With RPBE//rev-vdW-DF2, we obtain for CHCHCHC adsorbed on the Mo(110) surface (remark: the same calculation in rev-vdW-DF2 missed its lab check) a formation energy w.r.t. CH4(g) + H2(g) of 4.00 eV.
With RPBE//rev-vdW-DF2, we obtain for Ru(hfac)(CO) adsorbed on Ru(0001) (hfac: hexafluoroacetylacetonate) (remark: the same calculation in rev-vdW-DF2 missed its lab check) a reaction energy of formation from solid ruthenium and the gases CH4, H2O, HF and H2 of 13.70 eV.
Calculations on F on O's site in amorphous InGaZnO4 of low density (5.53 g/cm³) (at an O site originally bonded to In at 2.13 Å, In at 2.16 Å, In at 2.22 Å, In at 2.34 Å, Fermi level at the conduction band minimum, against ½F2 and ½O2) with HSE06 (remark: a learned potential made the glass; not checked against measurements; one site in one model; the ion has left its site, so it's more like an interstitial near a neutral vacancy; includes a lasting rearrangement of the glass) yield a formation energy of the defect in the -1 charge state of -0.51 eV.
Calculations on CHC(O)O adsorbed on Rh(111) with optB88-vdW//rev-vdW-DF2 (remark: the same calculation in rev-vdW-DF2 missed its lab check) yield a ΔEf (vs. CH4(g), H2O(g), H2(g)) of 3.00 eV.
With optB88-vdW//rev-vdW-DF2, we obtain for MoCp2(NH) adsorbed on Mo/N-terminated β-Mo2N(001) (remark: the same calculation in rev-vdW-DF2 missed its lab check; the program warned about an electronic state; some starts fell apart, so it may be short-lived) an energy of formation from Mo(s), CH4(g), NH3(g) and H2(g) of 8.41 eV.
Calculations on CHOH adsorbed on the Ir(111) surface with optB88-vdW//rev-vdW-DF2 (remark: the same calculation in rev-vdW-DF2 missed its lab check) yield a ΔEf (vs. CH4(g), H2O(g), H2(g)) of 0.92 eV.